First-principles data

AlVC2 (11-20) surface in R3m, 4.9 Å thick film | PBEsol | mean distance to the closest neighbouring atom 1.859 Å | height difference between the highest and lowest nuclei in the film 3.285 Å | shortest nearest-neighbor distance 1.775 Å
C54 TiSi2 in Fddd, (001) surface, 4.2 Å film | PW91 | density of states within about 0.2 eV of the Fermi energy 0.755 states/eV per atom
PbSiGe2 in P3m1, (11-20) surface, 4.2 Å film | LDA | specific surface energy 0.80 J/m^2
CuI in P3m1, 2D slab, 3L | LDA | electron affinity 3.39 eV [lab value: CuI (F-43m): electron affinity 2.1 eV]
SnSi2 in P3m1, neutral tin-site vacancy (V_Sn) (site 2 of 2), simulation box of 24 atoms | PBE | cell spin magnetic moment 0.022 Bohr magnetons | maximum spin magnetic moment on a single atom 0.001 Bohr magnetons
PbSe in Cmcm, 2D slab, 4L | HSE06@PBE | ionization energy 4.76 eV
BaSrTi2O6 in R3m | r2SCAN (remark: doubtful: it includes the strain energy of another functional's geometry) | alloy formation enthalpy from the R3m parent compounds BaTiO3 and SrTiO3 8.528 meV per atom
TlVO3 in Pbcm | r2SCANh | theoretical E_g^dir 3.835 eV